We ran optB88-vdW//rev-vdW-DF2 on MoOCl3(ads) → MoCl3(ads) + O(ads) on hexagonal MoSi2(10-11) (Si termination) (remark: the same calculation in rev-vdW-DF2 missed its lab check; the surface itself rearranges) and found that its activation energy (Ea) relative to the adsorbed reactant state is 0.80 eV and its saddle-point energy with respect to the gaseous reactant is -2.37 eV. We ran optB88-vdW//rev-vdW-DF2 on the reaction SiFI3* → SiI3* + F* on Si-terminated TaSi2(10-12) (remark: the same calculation in rev-vdW-DF2 missed its lab check; the path may rise further; only an estimate, as no saddle converged; further bonds break past the saddle) and found that its activation energy (Ea) relative to the adsorbed reactant state is 0.44 eV and its saddle-point energy with respect to the gaseous reactant is -0.34 eV.